Simulation summary

Mn3O8V (#166) | PBE+D3(BJ) | total magnetic moment per atom: 0.83 μB/atom
FeO12Pb4RuTa2 (#139) | HSE | total magnetic moment per atom: 0.30 μB/atom
O4TiV (#65), (100) face, film thickness 12.9 Å | GGA-PBE | total magnetic moment per atom: 0.17 μB/atom
Cr2N5Ti3 (#12) | GGA-PBEsol | total magnetic moment per atom: 0.38 μB/atom